First-principles data

Crystal & Space group & Theory & Lightness (L*) & CIE a* & b* & CIELAB chroma C* \\
\hline
Nb2RhPt6 & C2/m, no. 12 & r²SCAN & 81 & 2 & -3 & 4 \\
BaZnSbF & P4/nmm, no. 129 & r²SCAN & 66 & 3 & -12 & 12 \\
MgV2Rh9 & P4/mmm & r²SCAN & 90 & -1 & 1 & 2 \\
AuGe & Fddd, no. 70 & r²SCAN & 91 & 0.00 & 1 & 1 \\
Y2CuAl3 & P3m1, no. 156 & r²SCAN & 76 & 5 & 10 & 11 \\
LaPt2Al2 & I4/mmm, no. 139 & r²SCAN & 81 & 5 & 21 & 21 \\
Sr5InGa5 & P-6m2, no. 187 & r²SCAN & 79 & -2 & 3 & 3 \\
LaPt4Cu & P-6m2 & r²SCAN & 81 & 1 & 2 & 2 \\
Y2AsP & P4/mmm & r²SCAN & 66 & 2 & 1 & 2 \\
Mg6Rh2Pt & P4_2/mnm, no. 136 & r²SCAN & 78 & 2 & 3 & 3 \\
Pd12In3Sb & P4/mmm, no. 123 & r²SCAN & 84 & -2 & 1 & 2 \\
SrRhGa2 & R-3m, no. 166 & r²SCAN & 77 & 3 & 2 & 3 \\
La6GeAs3Cl2 & C2/m & r2SCAN+rVV10 & 57 & 2 & -8 & 8 \\
MgCu7 & Fm-3m, no. 225 & r²SCAN & 87 & 0.00 & 17 & 17 \\
PrAu2Al2 & P4/nmm, no. 129 & r²SCAN & 75 & 6 & 6 & 9 \\
BaZn3P3 & Pm-3n, no. 223 & r²SCAN & 57 & -2 & -12 & 12 \\